Task: estimate the HSE06 result for Cs2CdCl2Br2 (space group I4/mmm).
Answer: bulk modulus 16 GPa